Formula; Case; Theory; Remark; H binding energy relative to interstitial H 5.8 Å into a-InGaZnO₄, positive if bound, E_F at the VBM of a-InGaZnO₄ [eV]; E_b (positive if bound) vs. interstitial H 5.8 Å into amorphous InGaZnO₄, E_F at mid-gap of amorphous InGaZnO₄ [eV]; Hydrogen binding energy with respect to interstitial H 5.8 Å into amorphous InGaZnO₄ (positive = bound), Fermi level at the conduction-band minimum of amorphous InGaZnO₄ [eV]
Sn on Ga's site with added H near the interface of amorphous HfO2 on amorphous InGaZnO4; 6.2 Å into the amorphous InGaZnO4 from interface 1; r2SCAN; "one site in one model; not checked against measurements"; -0.59; -0.59; -0.59